amorphous In-Zn-O with In:Zn = 2:1, O atom (bonded to 4 In; 2.95 Å from the defect) at an O vacancy (charge 0; the missing O was bonded to 3 In; nearest metals In at 1.4 Å, In at 2.1 Å, In at 2.4 Å, In at 3.3 Å and In at 3.3 Å) / HSE06 on r2SCAN geometries (remark: such values missed their lab check; a learned potential made the glass) / ¹⁷O quadrupole coupling constant (C_Q) -2.50 MHz
Cu (Fm-3m), free-standing 0.51 nm thick (110) film, 4 atomic layers / RPBE on rescaled r2SCAN geometries (remark: not checked against measurements) / excess energy with respect to bulk at 0 K 0.390 eV per atom / excess energy per unit nominal surface area at 0 K 1.31 J/m²
gas-phase oxidative addition Ru(CH3)Cp(CO) + SiH2Cl2 → Ru(SiH2Cl)(CH3)CpCl(CO) / r2SCAN-D4//ωB97X-D3(BJ) (remark: the same calculation in ωB97M-V missed its lab check on activation energies; part of the path wasn't followed, so the barrier may be higher) / enthalpy of activation at 298 K (singlet pathway, from separated reactants) -53.2 kJ mol⁻¹
amorphous InGaZnO_x (In/Ga/Zn molar ratio 3/1/2), O atom (neighbours Ga at 1.87 Å (which has 4 O), In at 2.17 Å (5 O), In at 2.17 Å (5 O); 2.91 Å from the defect) at an O vacancy (charge +2; the missing O was bonded to 1 In, 1 Ga and 2 Zn; nearest metals Zn at 2.3 Å, In at 2.7 Å, Zn at 2.7 Å, Ga at 2.9 Å and Ga at 3.3 Å) / r2SCAN with half a core hole (remark: such values missed their lab check; a learned potential made the glass) / ΔE_onset (O K-edge XAS, relative to the same atom without the defect) -0.14 eV / defect-induced shift of the same atom's O K-edge absorption centroid -0.39 eV
an extra Zn atom in porous organosilicate glass (SiCOH) with two methyl groups to three Si, charge 0, mean over cells / DD-PBE0 on r2SCAN geometries (remark: not checked against measurements; the glass is a bond-switching model) / overall barrier to travel 10 Å from the most stable position 0.04 eV
(101) surface of α-cristobalite SiO₂ with 4.9 Q³ silanols/nm², band of the Si-O stretch of OH bonded to Si (mixed with the motion of the slab's own bonds; bend of OH bonded to Si; the higher in wavenumber of 2 such; one mode per cell) at the reacting site after the step O-H* + HfCl4 → O-HfCl3* + HCl, 1.6 nm² cell / r2SCAN+rVV10 (remark: not checked against measurements; the product may have lower forms) / surface-normal component of the infrared intensity per cell 13 km/mol
gas-phase dissociative ionization e⁻ + CuCl(CNMe) → CuCl⁺ + CNMe + 2 e⁻, CNMe: methyl isocyanide / ωB97M-V//ωB97X-D3(BJ) (remark: not checked against measurements; unsure, as CCSD(T) disagrees) / thermodynamic threshold (T = 0 K) 12.17 eV
an O vacancy holding one H in amorphous In-Ga-Zn oxide (In:Ga:Zn = 10:1:1), mean over sites / DD-PBE0 (remark: a learned potential made the glass; not checked against measurements; leaves out sites that trap nothing, so probably too deep for the whole film; some of its traps are shallow in r2SCAN, and may ionise in a larger cell) / transition level ε(+1/-1) measured down from the CBM -0.78 eV / EC − ε(+1/-1) after any downhill hop in each charge state -0.96 eV
intermediate of the gas-phase ligand exchange Ru(MeCp)2 + AlH3 → RuH(MeCp) + AlH2(MeCp), singlet, with both the old and the new bonds / ωB97X-D3(BJ) / r(Ru–C) of the scissile bond 2.31 Å / Ru-C Mayer bond order (bond broken by the reaction) 0.89 / r(Al–H) of the scissile bond 1.80 Å / Al-H Mayer bond order (bond broken by the reaction) 0.46 / Ru-H internuclear distance for the bond formed in going from reactants to products 1.68 Å / ruthenium-hydrogen bond order from Mayer analysis for the bond that the reaction forms 0.48
clean RuAl(110), O atom (bonded to H and O, and to Ru of the surface) of intact adsorbed H2O2, coverage 1.00 per nm² / r2SCAN ΔSCF on r2SCAN+rVV10 geometries (remark: not checked against measurements; at best metastable, as a reacted form is lower) / O 1s binding energy shift vs. O bound to H and O in gaseous H₂O₂, after adding the work function of the adsorbate-free surface -2.93 eV / initial-state part of the O 1s shift (relative to O bonded to H and O in gaseous H2O2, after adding the adsorbate-free surface's work function) 1.58 eV / final-state (screening) part of the O 1s shift (relative to O bonded to H and O in gaseous H2O2, after adding the adsorbate-free surface's work function) -4.51 eV
Ge(100)-(2×1)-H with singly H-terminated dimer atoms, reaction Ge-H* + SiMe3(NMe2) → Ge-NMe2* + SiHMe3 (ligand's swap with surface hydrogen), 1.28 nm² cell / RPBE//r2SCAN+rVV10 (remark: not checked against measurements) / adsorption energy prior to reaction, negative for binding 0.31 eV / energy change on going from the separated reactants to the separated products 0.54 eV / E(adsorbed products) − E(separated reactants), before desorption 0.86 eV / ΔE_des of the gaseous product -0.32 eV
wurtzite zinc oxide (No. 186), As at the O position, neutral, 1 unpaired electron, 1e20 defects/cm³ / PBEsol (partly with r2SCAN force constants) + T-matrix and Boltzmann transport (remark: the same calculation in r2SCAN missed its lab check; leaves out scattering by the defect's spin or reorientation; the longest shear waves are probably too slow; sensitive to a small gap between the defect's levels) / defect contribution to the mean phonon scattering rate at 0.5 THz 0.35 ns⁻¹ / defect contribution to the mean phonon scattering rate at 1 THz 6.6 ns⁻¹
clean TiN(100), surface Ti atom (bonded to 5 N, and to O of the adsorbate; level with the adsorbate-free surface's top heavy atom; one of 2 alike) beside reacted tBuCOOH (split into C5H9O2 (on Ti) and H (on Ti)), coverage 0.86 per nm² / RPBE ΔSCF on r2SCAN+rVV10 geometries (remark: its lab check passed, but had no case like this; other products may be lower) / titanium 2p3/2 core-electron binding energy shift (ΔCEBE) from the same level in the substrate 0.35 eV
amorphous InGaZnO4 of low density (5.53 g/cm³), In atom (bonded to 4 O; 3.91 Å from the defect) at interstitial H (charge -1; as H on metal; nearest metals Zn at 1.7 Å, In at 1.9 Å, Zn at 3.0 Å, Ga at 3.3 Å and Ga at 3.5 Å) / LAK on r2SCAN geometries (remark: such values missed their lab check, which had only other elements; a learned potential made the glass; usually not the lowest form at this charge) / quadrupole coupling constant C_Q of ¹¹⁵In -192 MHz
an isolated pair of neutral Mn and Ge atoms, lowest electronic state found, classical scattering by the repulsive part of the potential, by centre-of-mass energy / scalar-relativistic CCSD(T) (remark: not checked against measurements; less sure, as one determinant describes the pair poorly) / elastic momentum-transfer cross section Qm at 100 eV 3.69 Å² / elastic momentum-transfer cross section Qm at 300 eV 2.26 Å²
amorphous HfSiO4, reaction Hf-O + NH3 → Hf-NH2 + H-O of one molecule with one Hf-O bond, at one 2.16 Å bond picked as typical, with the attacked Hf bonded to 7 O, and the leaving O to 3 Hf at angles of 90° and 147° to the bond / r2SCAN on r2SCAN+rVV10 geometries (remark: not checked against measurements; a learned potential made the glass; other bonds change too; the search is unsure in glasses with a metal) / relative energy ΔE of the reactant complex (free gas + empty glass = 0) -0.61 eV
Ni(iPr-amd)2 adsorbed on Ni-terminated δ-Ni2Si(100) (axes b < a < c), iPr-amd: N,N'-diisopropylacetamidinate / optB88-vdW//rev-vdW-DF2 (remark: the same calculation in rev-vdW-DF2 missed its lab check on binding energies) / harmonic Gibbs free energy of adsorption at 10 Pa and 200 °C -1.65 eV / harmonic Gibbs free energy of adsorption at 10 Pa and 300 °C -1.28 eV / harmonic Gibbs free energy of adsorption at 10 Pa and 400 °C -0.92 eV
gas-phase reaction Hacac → CH3C(O)CHCCH2 + H2O, Hacac: acetylacetone (enol) / PBE0-D3(BJ) (remark: the same calculation in ωB97M-V missed its lab check on main-group barriers) / single-step activation enthalpy at 298 K 373.5 kJ mol⁻¹ / entropy of activation at 298 K and 1 bar for a single step -2 J/(mol K)
FCC Rh symmetric tilt GB (Σ11, GB plane (332), rotation axis [1-10]) / r²SCAN / radius of the largest empty sphere, measured to the nearest atom center 2.16 Å
S-decorated O vacancy near the interface of amorphous HfO₂ on amorphous InGaZnO₄, 0.8 Å into the amorphous InGaZnO4 from interface 1 / TASK (remark: one site in one model; includes a wider rearrangement of the stack; the same calculation in HSE06 missed its lab check) / +2/0 CTL referenced to the VBM of amorphous InGaZnO₄ 1.43 eV
amorphous InGaZnO_x (In/Ga/Zn molar ratio 2/1/1), In atom (bonded to 5 O; 2.23 Å from the defect) at an O vacancy (charge +2; the missing O was bonded to 3 In and 1 Zn; nearest metals Zn at 2.1 Å, In at 2.2 Å, In at 2.8 Å, In at 2.9 Å and Ga at 3.1 Å) / LAK on r2SCAN geometries (remark: such values missed their lab check, which had only other elements; a learned potential made the glass; includes a lasting rearrangement of the glass) / quadrupole coupling constant C_Q of ¹¹⁵In 227 MHz
SiCl₄ on an initially clean (100) surface of NiO, coverage 0.73 per nm², intact / rev-vdW-DF2//r2SCAN+rVV10 (remark: not checked against measurements; no Hubbard U) / energy of adsorption, negative when adsorption is favorable -1.63 eV
bare (-111) surface of monoclinic HfO₂, reaction Hf(tfac)2* + Htfac(g) → Hf(tfac)3* + H* (on O) (tfac = trifluoroacetylacetonate) at a top Hf atom (originally bonded to 6 O), 1.31 nm² cell / RPBE//r2SCAN+rVV10 (remark: not checked against measurements; a state may be metastable; crowded by its periodic images; the last uptake includes an O atom's return to its site) / ΔE_uptake of the ligand 1.15 eV
hydrogen incorporated interstitially at the coincidence phase boundary between (111)-oriented NiSi₂ and (111)-oriented cubic (3C) SiC with each terminated by Si, one solute atom per 1.13 nm², matched at 9:13 surface cells, rotated by 13.9°, SiC strained by 2.9% and 2.9% / r²SCAN (remark: not checked against measurements; an idealized interface, with no sites tried inside the SiC) / segregation energy at the most stable site, relative to an interstitial site in bulk NiSi₂ (negative = favourable) -1.35 eV